Computed values

* MnAs2O6 (P-31m): r²SCAN+U net magnetic moment 0.00 μB per atom
* CsVS2 (cesium vanadium sulfide) (No. 122): DFT-PBE net magnetic moment 0.50 μB per atom
* Cs2CdI4 (I-42m): r²SCAN+rVV10 net magnetic moment 0.00 μB per atom
* Cs-Zr-Sn-Bi compound Cs4ZrSnBi4 (No. 23): DFT-HSE06 net magnetic moment 0.00 μB per atom
* LuOs2B3 (lutetium osmium boride) (No. 63): DFT-r2SCAN net magnetic moment 0.00 μB per atom
* LuHSe (P-6m2): r²SCAN+rVV10 net magnetic moment 0.00 μB per atom
* Nb5Te4 (niobium telluride) (No. 87): DFT-PBE net magnetic moment 0.00 μB per atom
* WNiP2 (tungsten nickel phosphide) (No. 194): DFT-r2SCAN net magnetic moment 0.00 μB per atom
* MnV2O5 (manganese vanadium oxide) (No. 9): r²SCAN+U (remark: the magnetic order is undecided) net magnetic moment 0.88 μB per atom
* GdPd2P2 (gadolinium palladium phosphide) (No. 139): DFT-r2SCAN net magnetic moment 0.00 μB per atom
* Ce2CuAs4 (cerium copper arsenide) (No. 119): DFT-PBE net magnetic moment 0.00 μB per atom
* Mo2ReGaGe5 (molybdenum rhenium gallium germanide) (No. 107): DFT-r2SCAN net magnetic moment 0.00 μB per atom
* CsTcBr3 (cesium technetium bromide) (No. 194): r²SCAN+rVV10 (remark: the magnetic order is undecided) net magnetic moment 0.04 μB per atom
* MnGeO4 (Cmmm): r²SCAN+U net magnetic moment 0.00 μB per atom
* KSc2F7 (I4/mmm): DFT-r2SCAN net magnetic moment 0.00 μB per atom
* PrCo5P3 (praseodymium cobalt phosphide) (No. 63): DFT-PBE (remark: 4f moments left out) net magnetic moment 0.00 μB per atom
* Ba3BiCrO3 (P63/m): DFT-r2SCAN net magnetic moment 0.00 μB per atom
* LiHgO (lithium mercury oxide) (No. 139): DFT-r2SCAN net magnetic moment 0.00 μB per atom
* Si2H4O(OH)Cl (No. 4): r²SCAN+rVV10 net magnetic moment 0.00 μB per atom
* SmSbTe (No. 129): DFT-r2SCAN (remark: 4f moments left out) net magnetic moment 0.00 μB per atom
* PbOs2O6 (lead osmium oxide) (No. 166): DFT-r2SCAN net magnetic moment 0.00 μB per atom
* Pb2ReO4F3 (Pmn21): r²SCAN+rVV10 net magnetic moment 0.00 μB per atom
* Cs2MgBr4 (cesium magnesium bromide) (No. 11): HSEsol net magnetic moment 0.00 μB per atom
* Ni3Mo2O8(SeO3) (No. 2): r²SCAN+U net magnetic moment 0.00 μB per atom
* AgBrCl4 (No. 20): DFT-PBE net magnetic moment 0.00 μB per atom
* barium metatantalate (No. 55): DFT-r2SCAN net magnetic moment 0.00 μB per atom
* Ag-Au-In compound Ag2AuIn6 (No. 139): DFT-PBEsol net magnetic moment 0.00 μB per atom
* PbCd2O4 (lead cadmium oxide) (No. 55): r²SCAN+rVV10 net magnetic moment 0.00 μB per atom
* NbO2I (No. 62): DFT-r2SCAN net magnetic moment 0.00 μB per atom
* LuNiSi2 (lutetium nickel silicide) (No. 63): DFT-r2SCAN net magnetic moment 0.00 μB per atom
* PbMn2O3 (lead manganese oxide) (No. 15): r²SCAN+U net magnetic moment 0.00 μB per atom
* lithium zinc thiophosphate (No. 80): DFT-r2SCAN net magnetic moment 0.00 μB per atom